Task: estimate the r2SCAN+rVV10 result for RuCoAl2 (Fm-3m).
Answer: density of states within about 0.2 eV of the Fermi level 0.412 states/eV per atom, mean Fermi velocity 5.878 10⁵ m/s, Drude plasma energy (mean over directions) 5.970 eV and resistivity times mean free path, ρλ (mean over directions) 10.41 10⁻¹⁶ Ω m²

Task: estimate the PBEsol+SOC result for Pt3Ni2Au (P4/mmm) (external pressure of 10 GPa).
Answer: density of states within about 0.2 eV of the Fermi level 1.315 states/eV per atom, largest spin moment on one atom 0.508 μB and largest orbital moment on one atom, in size 0.062 μB